DFT results

## amorphous Si3N4 with 4.3 NH2 and 4.3 NH per nm², (dimethylamino)dimethyl(3,3,3-trifluoropropyl)silane adsorbed, 1.16 nm² cell, gas at 10 Pa
transition-state theory on ωB97M-V//r²SCAN+rVV10 results
remark: not checked against measurements; one patch of a glass that a learned potential made; the slab has a lower form
log10 of the equilibrium fractional coverage by the intact molecule at 250 °C, ignoring reactions: -6.3

## OH-terminated amorphous SiO2 (4.1 OH nm⁻²), Mo(C6H6)2 adsorbed on a full inhibitor layer of acetic acid (bound by AcOH + OH* → C2H3O2* + H2O; 3.4 per nm²), less one molecule per cell,, 1.45 nm² cell, gas at 10 Pa
transition-state theory on HSE06-D3(BJ)//r²SCAN+rVV10 results
remark: not checked against measurements; a structure isn't fully relaxed; one patch of a glass that a learned potential made; the slab has a lower form; with estimated vibrations
log10 of the equilibrium fractional coverage by the intact molecule at 250 °C, ignoring reactions: -7.8